| Compound | Case | Theory | Remark | Decadic logarithm of the uptake rate ratio r(Ru(0001))/r(HfO$_2$) at 150 °C | Decadic logarithm of the uptake rate ratio r(Ru(0001))/r(HfO$_2$) at 250 °C | Decadic logarithm of the uptake rate ratio r(Ru(0001))/r(HfO$_2$) at 350 °C |
|---|---|---|---|---|---|---|
| bare Ru(0001) versus amorphous HfO2 with 6.7 OH per nm² | initial uptake of tetrakis(tert-butoxo)hafnium with no inhibitor, precursor at 10 Pa | transition-state theory on optB88-vdW//r2SCAN+rVV10 (no better than guessing on published processes) | r2SCAN+rVV10 missed its lab check on sticking probabilities; first steps on ideal surfaces, not a film's selectivity; one patch of a glass that a learned potential made; this approach missed its lab check on selectivity; uptake on Ru(0001) may be too high | 0.0 | 0.0 | 0.0 |